Computed values

- corundum (Al₂O₃), Ge_{Al}–V_{O} pair, charge -2, spin 1/2, about C1 symmetry, nucleus: Al with 5 O at 1.84 to 2.03 Å, 2.68 Å from the atom with the most spin: PBEsol on HSE06 geometries (remark: the isotropic part lacks core polarization) isotropic ²⁷Al hyperfine coupling a 83.6 MHz, axial ²⁷Al hyperfine coupling b (A∥ = a + 2b) 5.81 MHz
- wurtzite AlN [P63mc], Mg on Al's site, charge 0, spin 1/2, about C3v symmetry, nucleus: Al with 4 N at 1.84 to 1.91 Å, 3.78 Å from the atom with the most spin, mean of 6 alike: HSE06 (remark: the isotropic part lacks core polarization) isotropic ²⁷Al hyperfine coupling a -1.58 MHz, axial ²⁷Al hyperfine coupling b (A∥ = a + 2b) 0.28 MHz